Simulation summary

We ran GGA-PBEsol on the band of the torsion of OH bonded to Si (one mode per cell) at the reacting site after the step B-O-H* + HfCl4 → B-O-HfCl3* + HCl (earlier: BCl3 binds at O-H and loses Cl as HCl, then H2O replaces the grafted group's Cl with OH, releasing HCl (twice)) on OH-terminated α-cristobalite SiO₂(101) with 4.9 single Si-OH groups per nm² (1.6 nm² cell) (remark: not checked against measurements; the product may have lower forms; rough, from few k-points) and found that its infrared intensity per cell, sum of the two in-plane polarizations is 65 km/mol.